the gas-phase reaction InI3 → InI2 + I was studied in PBE0-D3(BJ), where its In-I distance to the leaving ligand in the reactant equals 2.639 Å, its total Wiberg-Mayer bond order to the leaving ligand equals 1.05, its relaxed force constant of the bond that breaks equals 155 N/m, its Bader charge on the leaving ligand in the reactant equals -0.38 e and its electronic dissociation energy to unrelaxed fragments equals 278 kJ/mol.
Within PBE0-D3(BJ), the gas-phase reaction InCl2I → InCl2 + I is found to have a In-I distance to the leaving ligand in the reactant of 2.619 Å, a total Wiberg-Mayer bond order to the leaving ligand of 1.09, a relaxed force constant of the bond that breaks of 167 N/m, a Bader charge on the leaving ligand in the reactant of -0.35 e and an electronic dissociation energy to unrelaxed fragments of 284 kJ/mol.
the gas-phase reaction InH2I → InH2 + I was studied in PBE0-D3(BJ), where its In-I distance to the leaving ligand in the reactant equals 2.674 Å, its total Wiberg-Mayer bond order to the leaving ligand equals 1.07, its relaxed force constant of the bond that breaks equals 140 N/m, its Bader charge on the leaving ligand in the reactant equals -0.49 e and its electronic dissociation energy to unrelaxed fragments equals 337 kJ/mol.